| crystal | symmetry | case | functional | result |
|---|---|---|---|---|
| MgSn2As2 | - | (11-20)-oriented film, thickness ≈ 8 Å, indices referred to the ordered cell, Pb substituted for the outermost Sn | r²SCAN | EA 4.19 eV |
| Ti3GeN | Cmcm | neutral N interstitial, 30-atom cell | HSE06 | DOS within ~0.4 eV of EF 0.374 states/eV per atom |